Hf5TiC4N2 (C2/m, no. 12) was studied in GGA-PBEsol, where its calculated Eg equals 0.00 eV.

Within HSE, Hf4GaO8 (F-43m, no. 216) is found to have a calculated Eg of 0.00 eV.